Within RPBE//rev-vdW-DF2, the reaction (CH3)2NNH2* → N(CH3)2* + NH2* on Ru(0001) precovered with 1.9 (EtCp) per nm² (1.59 nm² cell) (remark: the clean surface's cell may differ in width) is found to have an energy of the transition state less that on the clean surface, both relative to the gas of 0.92 eV.